Calculated properties

When LiMnS₃Sc (P6₃22) is calculated with r2SCAN+rVV10, the formation energy is -1.7 eV atom⁻¹. We ran r2SCAN meta-GGA on V2O5 (Fdd2) and found that its formation energy is -2.4 eV atom⁻¹. Experiment gives V2O5 (Pmmn) a formation enthalpy of -380 kcal/mol (298 K). When CoO₄V (I4̄) is calculated with r2SCAN+U, the cell volume per atom is 20 Å³ per atom. We ran DFT (PBE) on C15 Laves phase CeIr₂ (non-spin-polarized) and found that its ρ_calc is 15.73 g/cm3, its E_coh per atom is 7.12 eV atom⁻¹ and its total DOS at the Fermi energy is 1.82 per eV per atom. When MnB4 (Pnnm) is calculated with DFT (PBE), the ρ_calc is 4.49 g/cm3, the decomposition energy ΔEd (compound minus competing phases) is -65 meV atom⁻¹, the E_coh per atom is 6.06 eV atom⁻¹ and the total DOS at the Fermi energy is 0.08 per eV per atom. In experiments on MnB4 (monoclinic), the density is 4.45 g/cm³ (theoretical density). When KS₂Y (R3̄m) is calculated with HSE06 hybrid DFT, the magnetic moment per atom is 0.0 Bohr magnetons per atom. We ran r2SCAN meta-GGA on RuBe2 (P4/nmm) and found that its rigidity modulus is 96 GPa and its Young's modulus is 248 GPa. When B₂BaO₆Zr (P2₁) is calculated with HSE06 hybrid DFT, the calculated direct gap Eg^dir is 5.34 eV.